First-principles data

Formula & Space group & System & Method & Remark & Substitution energy [eV] \\
\hline
YMo$_2$Si$_2$C & P4/mmm, No. 123 & Ge-for-Si substitution (Ge$_{\mathrm{Si}}$), 1 in 16 & MACE-MPA-0 (machine-learned potential) & - & 0.28 \\
Al$_2$O$_3$ & Pm, No. 6 & F-for-O substitution (F$_{\mathrm{O}}$) (site 8 of 9), 1 in 18 & PBEsol & - & 2.66 \\
stannite Cu$_2$ZnSnS$_4$ & - & Co-for-Cu substitution (Co$_{\mathrm{Cu}}$), 1 in 8 & LDA & doubtful: it includes the strain energy of another functional's geometry & 1.00 \\
Bi$_2$S$_3$O$_{12}$ & C2/c, No. 15 & Se-for-S substitution (Se$_{\mathrm{S}}$) (site 1 of 2), 1 in 6 & SCAN+rVV10 & doubtful: it includes the strain energy of another functional's geometry & 3.63 \\
Ti2Rh & I4/mmm & Fe substituting for Ti, 1 in 18 & HSE06 & doubtful & 1.21 \\
MgSiPAs & I2$_1$2$_1$2$_1$, No. 24 & Se-for-As substitution (Se$_{\mathrm{As}}$), 1 in 10 & r2SCAN & - & 0.50 \\
LaPt2Zn3 & P6/mmm & Ag substituting for Zn, 1 in 18 & HSE06 & doubtful & 0.57 \\
Cs2CaCd2Te4 & P-1 & Rb substituting for Cs, 1 in 8 & PBEsol & - & 0.17 \\
Zr$_3$AlC & Cmcm, No. 63 & Hf-for-Zr substitution (Hf$_{\mathrm{Zr}}$) (15-fold site), 1 in 18 & r²SCAN+SOC & doubtful: it includes the strain energy of another functional's geometry & 0.01 \\
BaZrAs$_2$O$_8$ & P$\bar{3}$, No. 147 & Sb-for-As substitution (Sb$_{\mathrm{As}}$), 1 in 6 & MACE-MPA-0 (machine-learned potential) & - & 0.93 \\
WMoSSe$_3$ & Pmm2, No. 25 & Sb-for-S substitution (Sb$_{\mathrm{S}}$), 1 in 8 & r2SCAN & doubtful: it includes the strain energy of another functional's geometry & 2.55 \\
Ag2ZnSnS4 & I-42m & Pt substituting for Sn, 1 in 4 & r2SCAN & doubtful & 2.37 \\
SrLa$_4$ & I4/mmm, No. 139 & Ta-for-Sr substitution (Ta$_{\mathrm{Sr}}$), 1 in 5 & PET-OMat-S (machine-learned potential) & - & 2.51 \\
In$_4$Te$_2$SeS & R3m, No. 160 & P-for-Te substitution (P$_{\mathrm{Te}}$) (site 2 of 2), 1 in 8 & rVV10 & - & 1.00 \\
Ti$_3$Cu$_4$ & I4/mmm, No. 139 & Cd-for-Ti substitution (Cd$_{\mathrm{Ti}}$) (10-fold site), 1 in 15 & BEEF-vdW & doubtful: it includes the strain energy of another functional's geometry & 0.76 \\
Ni$_3$C & R$\bar{3}$c, No. 167 & Be-for-Ni substitution (Be$_{\mathrm{Ni}}$), 1 in 24 & GAM & doubtful: it includes the strain energy of another functional's geometry & 0.51 \\
rock-salt ScN & - & Ge-for-Sc substitution (Ge$_{\mathrm{Sc}}$), 1 in 27 & HSE06 & doubtful: it includes the strain energy of another functional's geometry & 5.95 \\
Be$_3$Nb & R$\bar{3}$m, No. 166 & vanadium-for-Nb substitution (16-fold site), 1 in 12 & r2SCAN & - & 0.10 \\
MgTe & R$\bar{3}$m, No. 166 & As-for-Te substitution (As$_{\mathrm{Te}}$), 1 in 14 & r²SCAN+D4 & doubtful: it includes the strain energy of another functional's geometry & 1.93 \\
tetragonal NaBH$_4$ & P4$_2$/nmc, No. 137 & Al-for-B substitution (Al$_{\mathrm{B}}$), 1 in 8 & HSE06 & doubtful: it includes the strain energy of another functional's geometry & 1.52 \\
TiCu2Al & Fm-3m & Pd substituting for Cu, 1 in 16 & PET-OMAD-S (machine-learned potential) & - & -0.92 \\
Sr$_2$ZnTeO$_6$ & C2/m, No. 12 & Sb-for-Zn substitution (Sb$_{\mathrm{Zn}}$), 1 in 4 & SevenNet-0+D3(BJ) (machine-learned potential) & - & 1.65 \\
Zn$_2$Sn$_2$PAs$_3$ & C2, No. 5 & Si-for-P substitution (Si$_{\mathrm{P}}$), 1 in 4 & HSE06 & doubtful: it includes the strain energy of another functional's geometry & 1.72 \\
Ba$_3$Si$_6$N$_2$O$_{12}$ & P$\bar{3}$, No. 147 & C-for-N substitution (C$_{\mathrm{N}}$), 1 in 4 & SevenNet-0 (machine-learned potential) & - & 3.39 \\